Simulation summary

According to MACE-MPA-0 (machine-learned potential), TaMnGa (space group I4mm, no. 107) (remark: doubtful: it relaxed to a cell whose proportions differ from the given one's by over 8%) has a lowest optical phonon at the zone centre (negative if imaginary) of 86.34 cm⁻¹.
At the GGA-PBEsol level, Pb6CdS7 (space group I4/mmm) shows a volume of 24.9 Å³/atom.